Calculated properties

Sc2ZrPd4Ge4 in Immm; r²SCAN; average Bader volume of Sc 11.1 Å³; average Bader volume of Zr 16.1 Å³; average Bader volume of Pd 18.6 Å³; average Bader volume of Ge 18.6 Å³
ScFe4Ga8 in I4/mmm; r²SCAN; average Bader volume of Sc 11.8 Å³; average Bader volume of Fe 12.8 Å³; average Bader volume of Ga 15.5 Å³
Ca3MgP in P2_1/m; r2SCAN+rVV10; average Bader volume of Ca 17.8 Å³; average Bader volume of Mg 54.5 Å³; average Bader volume of P 42.7 Å³
Cs2K3TlCl6 in C2/m; r2SCAN+rVV10; average Bader volume of Cs 38.2 Å³; average Bader volume of K 21.8 Å³; average Bader volume of Tl 34.4 Å³; average Bader volume of Cl 38.2 Å³
Fr2CuVS4 in Fddd; r2SCAN+rVV10; average Bader volume of Fr 41.7 Å³; average Bader volume of Cu 13.4 Å³; average Bader volume of V 9.6 Å³; average Bader volume of S 32.3 Å³
Ca3Pt5Al6 in Pmmn; r²SCAN; average Bader volume of Ca 12.8 Å³; average Bader volume of Pt 33.4 Å³; average Bader volume of Al 8.1 Å³
Pd13Tl9 in P-3m1; r²SCAN; average Bader volume of Pd 17.4 Å³; average Bader volume of Tl 20.0 Å³
SrMgIrGe2 in I-4m2; r²SCAN; average Bader volume of Sr 18.3 Å³; average Bader volume of Mg 5.7 Å³; average Bader volume of Ir 27.8 Å³; average Bader volume of Ge 24.6 Å³
La2CuZn3Ge4 in P-4m2; r²SCAN; average Bader volume of La 22.5 Å³; average Bader volume of Cu 15.6 Å³; average Bader volume of Zn 15.2 Å³; average Bader volume of Ge 21.9 Å³
Li5Zr3S8 in R-3m; r²SCAN; average Bader volume of Li 3.6 Å³; average Bader volume of Zr 12.6 Å³; average Bader volume of S 28.6 Å³
Y3RuSi3 in C2/m; r²SCAN; average Bader volume of Y 16.4 Å³; average Bader volume of Ru 22.0 Å³; average Bader volume of Si 23.7 Å³
K2Mo3As3 in P-6m2; r2SCAN+rVV10; average Bader volume of K 23.0 Å³; average Bader volume of Mo 15.3 Å³; average Bader volume of As 34.3 Å³